NiPdSi2 [#31]
functional: r2SCAN meta-GGA
ΔEf: -0.44 eV atom⁻¹

monoclinic GaInO3
functional: DFT-LDA
ΔEf: -1.96 eV atom⁻¹

AlAgLi2 [#216]
functional: rSCAN
remark: doubtful: it includes the strain energy of another functional's geometry
ΔEf: -0.24 eV atom⁻¹

4H-tin disulfide, 2D sheet, 1-layer slab
functional: PBEsol+D3(BJ)
ΔEf: -0.49 eV atom⁻¹

Al3Ru4Ge [#229]
functional: PET-OMAD-S (machine-learned potential)
ΔEf: -0.59 eV atom⁻¹

titanium tetrabromide [#15]
functional: r²SCAN+D3(BJ)
ΔEf: -1.56 eV atom⁻¹
experiment: TiBr4 (Pa-3): formation enthalpy = -616.7 kJ/mol, or -1.278 eV/atom (298 K)

palladium bromide [#166]
functional: rev-vdW-DF2
ΔEf: -0.38 eV atom⁻¹
experiment: PdBr2 (P21/c): formation enthalpy = -104 kJ/mol

CaC2-type lanthanum dicarbide
functional: DFT (PBEsol)
ΔEf: -0.13 eV atom⁻¹
experiment: formation enthalpy = -0.246 eV/atom (298 K)